Computed values

We ran r2SCAN on CuAu2Sn4 (C2/m) and found that its second-order elastic constant C44 is 16.1 GPa, its second-order elastic constant C55 is 23.1 GPa, its second-order elastic constant C66 is 44.9 GPa, its second-order elastic constant C15 is 2.5 GPa, its second-order elastic constant C25 is -5.6 GPa and its second-order elastic constant C35 is 9.8 GPa.
When CdAsP (I212121) is calculated with r2SCAN, the electron m* (∥ a) is 0.12 m_0, the electron effective mass along the c axis is 0.48 m_0 and the electron m* (∥ b) is 0.96 m_0.